First-principles data

| crystal | space group | system | functional | remark | formation energy [eV/atom] |
|---|---|---|---|---|---|
| InBP₂ | P3m1 | - | MS2 | doubtful: it includes the strain energy of another functional's geometry | 0.15 |
| Ge₂Au₂Te₅ | P3̄m1 | P3̄m1 atomic arrangement with 0% mixed pairs | PET-MAD-S 1.6 (machine-learned potential) | - | 0.00 |